Calculated properties

Q: What does PBEsol ΔSCF on r²SCAN+rVV10 geometries give for an O atom (in H3OSi; bonded to H and Si) of reacted SiH3(OH) (split into H3OSi (on Cu) and H (on Cu)) on uncovered (111) face of copper (at a coverage of 1.14/nm²) (remark: its lab check passed, but had no case like this; other products may be lower)?
A: The core-level O 1s binding energy (from the Fermi level, calibrated to one measured line) is 531.41 eV.

Q: What does HSE06 ΔSCF on r²SCAN+rVV10 geometries give for a surface O atom (bonded to Hf, and to W of the adsorbate; 0.2 Å above the adsorbate-free surface's top heavy atom) beside reacted WCl6 (split into Cl5W (on Hf and O) and Cl (on Hf)) on hydroxylated monoclinic HfO2(-111), with 2.3 terminal OH and 2.3 bridging OH per nm² (coverage 0.76 per nm²) (remark: its lab check passed, but had no case like this; other products may be lower; less sure, as electrons probably drifted into a level that the hole pulls down)?
A: The core-level O 1s binding energy (from the vacuum level of the adsorbate-free surface, calibrated to one measured line) is 536.70 eV and the core-level O 1s binding-energy shift (relative to the substrate's own line) is 1.50 eV.

Task: estimate the PBEsol ΔSCF on r²SCAN geometries result for an O atom (bonded to 1 Si at 1.57 Å and 1 Mg at 1.84 Å with an angle of 123°; bonded to the added Mg; 4.6 Å into the amorphous SiO2 from the electrode's outer plane) at Mg on Si's site (3.2 Å into the amorphous SiO2 from the electrode's outer plane) in a stack of Mo(110)/amorphous SiO$_2$/Mo(110) with an excess of 1.8 O atoms nm⁻² (remark: atoms' shifts narrowly missed their lab check; one small model of the interface; the stack has a lower, rebuilt form; includes a wider rearrangement of the stack; the oxide's binding energies are probably too high).
Answer: core-level O 1s binding energy (from the Fermi level, calibrated to one measured line) 530.70 eV

Q: What does PBEsol ΔSCF on r²SCAN+rVV10 geometries give for an O atom (bonded to C, and to Y of the surface) of intact adsorbed HCOOH on C-type (bixbyite) Y$_2$O$_3$(111) without adsorbates (at a coverage of 0.52/nm²) (remark: its lab check passed, but had no case like this; at best metastable, as a reacted form is lower)?
A: The core-level O 1s binding energy (from the vacuum level of the adsorbate-free surface, calibrated to one measured line) is 535.45 eV and the core-level O 1s binding-energy shift (relative to the substrate's own line) is 1.40 eV.

Task: estimate the r²SCAN ΔSCF on r²SCAN+rVV10 geometries result for a surface O atom (bonded to In, and to Si of the adsorbate; accepting an H bond from O; 0.6 Å above the adsorbate-free surface's top heavy atom) beside reacted SiMe3Cl (split into C3H9Si (on O) and Cl (on In)) on hydroxylated bixbyite In2O3(111), with 3.4 bridging OH per nm² (coverage 0.56 per nm²) (remark: its lab check passed, but had no case like this; other products may be lower).
Answer: core-level O 1s binding energy (from the vacuum level of the adsorbate-free surface, calibrated to one measured line) 534.11 eV, core-level O 1s binding-energy shift (relative to the substrate's own line) 0.24 eV, initial-state part of the O 1s shift (relative to the substrate's own line) -0.65 eV and final-state (screening) part of the O 1s shift (relative to the substrate's own line) 0.89 eV

Q: What does PBEsol ΔSCF on r²SCAN+rVV10 geometries give for an O atom (in HO4Ru; bonded to Ru, and to 2 Ge of the surface) of reacted RuO4 (turned into HO4Ru (with H from the slab, on Ge)) on Ge(100)-(2×1) with one OH and one H coadsorbed on each dimer in a non-alternating arrangement along the row (at a coverage of 0.78/nm²) (remark: its lab check passed, but had no case like this; other products may be lower)?
A: The core-level O 1s binding energy (from the vacuum level of the adsorbate-free surface, calibrated to one measured line) is 535.62 eV.

Task: estimate the HSE06 ΔSCF on r²SCAN+rVV10 geometries result for an O atom (bonded to C and Si; one of 2 alike) of intact adsorbed SiPh(OMe)3 on surface of dried amorphous SiO$_2$, with exposed Si atoms under strain and 1.4 free OH per square nanometre (at a coverage of 0.69/nm²) (remark: its lab check passed, but had no case like this; one small patch, and a learned potential made the glass; the surface is metastable, as it has a lower form; at best metastable, as a reacted form is lower).
Answer: core-level O 1s binding energy (from the vacuum level of the adsorbate-free surface, calibrated to one measured line) 538.80 eV and core-level O 1s binding-energy shift (relative to the substrate's own line) 0.64 eV

Task: estimate the PBEsol ΔSCF on r²SCAN+rVV10 geometries result for an O atom (bonded to C and Ti, and to Mo of the surface; one of 4 alike) of intact adsorbed Ti(OMe)4 on uncovered (110) face of molybdenum (at a coverage of 0.89/nm²) (remark: its lab check passed, but had no case like this).
Answer: core-level O 1s binding energy (from the Fermi level, calibrated to one measured line) 531.67 eV